{"compound": "HF-modified (0.7 nm⁻²) reconstructed a-SiO2 surface with OH", "system": "recoil ejection of SiF(OH) from the surface, SiF(OH) launched as a whole with 15.68 eV along the outward normal, its Si having 2 bonds to surface O and lying 2.58 Å below the outermost atom, 1.45 nm² surface cell, T = 0 K, single trajectory", "method": "r2SCAN molecular dynamics", "remark": "a learned potential made the glass", "polar emission angle of SiFO(OH) on clearing the surface [degrees]": 41, "lateral kinetic energy of SiFO(OH) as it clears the surface [eV]": 0.50, "internal kinetic energy E_kin,int of SiFO(OH) on clearing the surface [eV]": 0.69, "Ek(slab) when the SiFO(OH) gets clear of the surface [eV]": 2.56, "displacement of the most displaced slab atom as the departing SiFO(OH) clears the surface [Å]": 0.78}
{"compound": "monoclinic HfO2(-111), initially bare, with O replaced by 2 F at 1.5 per nm²", "system": "recoil ejection of HfF from the surface, collective outward surface-normal recoil of 25.41 eV on HfF with its co-shared ligands, 6 Hf-O and 1 F-Hf substrate bonds, Hf 1.93 Å below the highest atom, 1.31 nm² cell, 0 K, one trajectory", "method": "r2SCAN molecular dynamics", "polar emission angle of HfF2O2 on clearing the surface [degrees]": 14, "lateral kinetic energy of HfF2O2 as it clears the surface [eV]": 0.29, "internal kinetic energy E_kin,int of HfF2O2 on clearing the surface [eV]": 1.95, "Ek(slab) when the HfF2O2 gets clear of the surface [eV]": 2.92, "displacement of the most displaced slab atom as the departing HfF2O2 clears the surface [Å]": 1.36}